Calculated properties

TASK gives a V_O–2H complex near the SiO2/4H-SiC(11-20) interface (depth in a-SiO2 = 0.6 Å, relative to interface 1) (remark: one site in one model; one charge is only metastable; the passivant doesn't stay bonded at the defect; the same calculation in HSE06 missed its lab check) a thermodynamic charge-state transition energy (0/-1) measured from the valence band top of 4H-SiC of 3.85 eV and a thermodynamic charge-state transition energy (0/-2) measured from the valence band top of 4H-SiC of 3.46 eV.